Calculated properties

Ba3ZrTi2O9 (Pmm2), +3.6% biaxial strain in the (001) plane | DFT-r2SCAN | a-axis lattice constant: 4.224 Å | lattice parameter b: 12.54 Å | lattice parameter c: 4.048 Å | crystallographic density D_x: 5.755 g/cm³ | mean nearest-neighbour (NN) spacing: 2.150 Å | minimum first-shell distance around Zr: 2.020 Å
rhombohedral Co₂Cu₃ (R3̄m) | DFT-PBE | a-axis lattice constant: 2.511 Å | lattice parameter c: 31.72 Å | crystallographic density D_x: 8.877 g/cm³ | mean nearest-neighbour (NN) spacing: 2.511 Å